We ran GAM on TiCoCuZn (F-43m) (remark: doubtful) and found that its Hill-averaged shear modulus GH is 55.72 GPa, its Hill-averaged Young's modulus is 143.6 GPa, its C11 is 143.6 GPa, its C12 is 98.04 GPa, its C44 is 99.86 GPa and its isotropic Poisson ratio (VRH) is 0.289.

When MnRu₂Al₃ (P4/mmm) is calculated with PBEsol, the density of states within about 0.2 eV of the Fermi energy is 0.614 states/eV per atom, the near-EF spin polarization is -24.00 %, the Hill-averaged shear modulus GH is 98.06 GPa, the Hill-averaged Young's modulus is 247.8 GPa, the C11 is 270.6 GPa and the C12 is 89.55 GPa.

We ran r2SCAN on Zr₃NiO (Cmcm) (-1% strain applied along the [100] axis) and found that its cell parameter a is 3.302 angstrom, its cell length b is 10.98 angstrom, its c is 8.809 angstrom, its mass per unit volume is 7.243 g/cc, its mean distance to the closest neighbouring atom is 2.361 angstrom and its shortest bond length from Ni to its first coordination sphere is 2.644 angstrom.

When Cs₂FeBrF₆ (I4/mmm) (antiferromagnetic order between adjacent (001) planes) is calculated with mTASK, the maximum site-projected spin moment is 4.379 μ_B.

We ran rVV10 on C₄H₁₂Br₄FeP (F-43m) (+1% equibiaxial strain in (001)) and found that its V/N is 15 A^3/atom.

When BaIrSiO₆ (P312) (+2.25% [0001]/[11-20] shear strain) is calculated with HSE06, the magnetic moment is 0.3 μB/atom.

When chlorotrifluorosilane (Cmc2₁) (4 GPa) is calculated with MACE-MPA-0+D3(BJ) (machine-learned potential), the V/N is 15 A^3/atom.

When C16H14IN3Te2 (P1) is calculated with r²SCAN+D3(BJ), the V/N is 12 A^3/atom.

We ran HSE06+D3 on gold(III) chloride (P2₁/c) (+0.5% equibiaxial strain in (001)) and found that its calculated Eg (direct) is 2.712 eV.

When Au3BiSe4 (I-42m) is calculated with AM05, the density of states within about 0.2 eV of the Fermi energy is 0.628 states/eV per atom.

When CoRhNiAg (Cmm2) is calculated with PBEsol, the density of states within about 0.2 eV of the Fermi energy is 1.366 states/eV per atom, the mean Fermi speed is 2.367 10⁵ m/s, the near-EF spin polarization is -56.93 % and the maximum site-projected spin moment is 1.870 μ_B.

When lithium gallium nitride (Ia-3) (-1% equibiaxial strain in (110)) is calculated with PBEsol, the total (electronic + ionic) dielectric constant is 11.

When NiCu₉ (Cm) (uniaxial ε_[001] = -3%, ε⊥ = 0) is calculated with r2SCAN, the density of states within about 0.2 eV of the Fermi energy is 0.353 states/eV per atom, the strain energy Es is 8.534 meV/atom and the tension-positive uniaxial stress is -7.684 GPa.

When Y₆As₅S (C2/m) (+3% equibiaxial strain in (001)) is calculated with r2SCAN, the V/N is 25 A^3/atom.

When CaCePd₂As₂ (Pmma) is calculated with PBEsol, the magnetic moment is 0.0 μB/atom.

When Ga₄AlP₂As₃ (Imm2) (+2.4% equibiaxial strain in (010), other strain components zero) is calculated with r2SCAN, the mh* (harmonic average over directions) is 0.181 m0, the 50th-percentile optical transition energy is 4.469 eV, the strain energy Es is 14.10 meV/atom and the mean in-plane stress (negative in compression) is 4.235 GPa.

We ran r2SCAN on CaHfN2 (Pmmn) and found that its calculated Eg (direct) is 2.232 eV.

When KTlRuF₆ (F-43m) is calculated with SevenNet-l3i5 (machine-learned potential), the V/N is 18 A^3/atom.

When TiNbMo₆ (P4/mmm) is calculated with MACE-MPA-0 (machine-learned potential), the C44 is 67.78 GPa, the isotropic Poisson ratio (VRH) is 0.340, the isotropic aggregate VP is 6.520 km s⁻¹, the transverse wave speed cT in a polycrystalline solid is 3.208 km s⁻¹ and the Debye temperature from elastic constants is 425.0 K.

We ran HSE06 on cadmium silicon phosphide chalcopyrite (-0.75% equibiaxial strain in (001)) and found that its cell parameter a is 5.651 angstrom, its c is 10.58 angstrom, its mass per unit volume is 3.981 g/cc, its mean distance to the closest neighbouring atom is 2.329 angstrom, its shortest bond length from Cd to its first coordination sphere is 2.558 angstrom and its d_max from Cd to its first coordination shell is 2.558 angstrom. When unstrained CdSiP2 (chalcopyrite, I-42d) is measured, the density is 4 g/cm³. When unstrained CdSiP2 (tetragonal, I-42d) is measured, a = 5.678, c = 10.423 Å.

When VMnCoPt (Pmmm) is calculated with mBEEF (remark: doubtful), the density of states within about 0.2 eV of the Fermi energy is 0.499 states/eV per atom, the mean Fermi speed is 4.068 10⁵ m/s, the near-EF spin polarization is -67.13 % and the maximum site-projected spin moment is 3.213 μ_B.

When Hf₅Ta (P-62m) is calculated with r²SCAN+rVV10, the V/N is 21 A^3/atom.

We ran SevenNet-l3i5 (machine-learned potential) on BaV2PbO6 (P4/mmm) (remark: without LO-TO splitting) and found that its highest-frequency Γ mode without LO–TO splitting is 447 cm^-1.

We ran r2SCAN on Zr₆Si₂BC (C2/m) and found that its V/N is 18 A^3/atom.